First-principles data

interstitial H near the interface of HfO2 on In-terminated InP(001), 4.5 Å into the InP from interface 2, the lower cation-terminated (001) face of InP against HfO2, bonded to 1 H at charge +1, bonded to 1 In at charge -1, Fermi level at the VBM of InP, against H2 molecules by HSE06 hybrid DFT (remark: one site in one model; its depth differs with its charge; not checked against measurements) → formation energy, charge state -1 2.51 eV